DFT results

amorphous InGaZnO4 of low density (4.75 g/cm³), Zn atom (bonded to 4 O at 1.94 to 2.00 Å), defect-free, quenched sample 6 by HSE06 on r²SCAN geometries (remark: such values missed their lab check; a learned potential made the glass) => electric quadrupole interaction constant C_Q(⁶⁷Zn) 10.3 MHz